Calculated properties

compound & system & theory & remark & result \\
\hline
amorphous In2O3 & In atom (bonded to 5 O at 2.06 to 2.27 Å), melt-quench model no. 3, without defects & r²SCAN & such values missed their lab check, which had only other elements; a learned potential made the glass & quadrupole coupling C_Q of ¹¹⁵In -168 MHz; field-gradient asymmetry η 0.53 \\
amorphous In-Ga oxide (In:Ga = 3:1) & In atom (bonded to 6 O; 2.59 Å from the defect) at interstitial H (charge -1; as a hydroxyl; nearest metals Ga at 2.5 Å, Ga at 2.5 Å, In at 2.5 Å, In at 2.6 Å and In at 2.7 Å) & LAK on r2SCAN geometries & such values missed their lab check, which had only other elements; a learned potential made the glass; metals trap two of the electrons, and in HSE06 such forms are almost never as stable as charge +1 & quadrupole coupling C_Q of ¹¹⁵In -197 MHz \\
amorphous InGaZnO4 & In atom (bonded to 5 O and 1 H; to 6 O without the defect; 2.08 Å from the defect) at an O vacancy holding one H (charge -1; as H on metal; the missing O was bonded to 3 In and 1 Zn; nearest metals Zn at 1.5 Å, Zn at 1.7 Å, Zn at 1.8 Å, Zn at 2.4 Å and Zn at 3.2 Å) & r²SCAN & such values missed their lab check, which had only other elements; a learned potential made the glass; metals trap two of the electrons, and in HSE06 such forms are almost never as stable as charge +1; includes a lasting rearrangement of the glass & quadrupole coupling C_Q of ¹¹⁵In 144 MHz; field-gradient asymmetry η 0.73 \\
amorphous In-Ga-Zn-O (In:Ga:Zn = 4:2:3) & In atom (bonded to 4 O at 1.97 to 2.14 Å), melt-quench model no. 5, without defects & LAK on r2SCAN geometries & such values missed their lab check, which had only other elements; a learned potential made the glass & quadrupole coupling C_Q of ¹¹⁵In -348 MHz \\